(110) Y2PtIn surface in P4/mmm, 5.0 Å thick | r²SCAN+SOC | surface energy 1.0 J/m²
RhAg3Zn4 in P4/mmm, (110) surface, 8.6 Å film | HISS (remark: doubtful: it includes the strain energy of another functional's geometry) | surface energy 1.2 J/m²
(010) NbRu2NiAl2 surface in Amm2, 6.3 Å thick | hybrid DFT (HSE06) (remark: doubtful: it includes the strain energy of another functional's geometry) | surface energy 2.3 J/m²
(110) HfTaMn2 surface in P4/mmm, 4.3 Å thick | DFT (PBEsol) | surface energy 2.6 J/m²
Mg5In in R32, (10-10) surface, 4.7 Å film | hybrid DFT (HSE06) (remark: doubtful: it includes the strain energy of another functional's geometry) | surface energy 0.8 J/m²
Cd4HgSTe4 in R3m, (11-20) surface, 9.0 Å film | DFT (PBEsol) | surface energy 0.2 J/m²
(100) VNi3 surface in Pmmn, 4.0 Å thick | DFT (LDA) (remark: doubtful: it includes the strain energy of another functional's geometry) | surface energy 2.9 J/m²
(100) sodium monouranate surface in Pbam, 11.4 Å thick | hybrid DFT (HSE06) | surface energy 0.5 J/m²
(100) SnZn2Sb2 surface in I4cm, 16.6 Å thick | optPBE-vdW (remark: doubtful: it includes the strain energy of another functional's geometry) | surface energy 0.4 J/m²
Ag9Cu in P4/mmm, (110) surface, 8.1 Å film | DFT (LDA) (remark: doubtful: it includes the strain energy of another functional's geometry) | surface energy 1.3 J/m²
(10-10) Mg3TiRh4 surface in R-3m, 5.0 Å thick | PET-OMAD-S (machine-learned potential) | surface energy 2.0 J/m²
In2O3 in C2/m, (001) surface, 19.8 Å film | DFT (LDA) (remark: doubtful: it includes the strain energy of another functional's geometry) | surface energy 1.1 J/m²
(010) Au2Ag6Sb surface in Immm, 13.0 Å thick | DFT (PBEsol) | surface energy 1.0 J/m²
(100) Hf2Au2In surface in P42/mnm, 11.2 Å thick | HISS (remark: doubtful: it includes the strain energy of another functional's geometry) | surface energy 1.9 J/m²
MgTi2Mo in P4/mmm, (110) surface, 4.5 Å film | r²SCAN+rVV10 (remark: doubtful: it includes the strain energy of another functional's geometry) | surface energy 2.0 J/m²
(110) Hf2ZrC3 surface in I4/mmm, 9.3 Å thick | optB88-vdW (remark: doubtful: it includes the strain energy of another functional's geometry) | surface energy 2.1 J/m²